DFT results

r²SCAN predicts that V_O + N near the interface of a-La2O3 on a-SiO2 (1.8 Å into the a-La2O3 from interface 1) (remark: one site in one model; a metastable level in HSE06; the same calculation in HSE06 missed its lab check) has a transition level above valence band of amorphous La2O3 (0/-1) of 1.33 eV.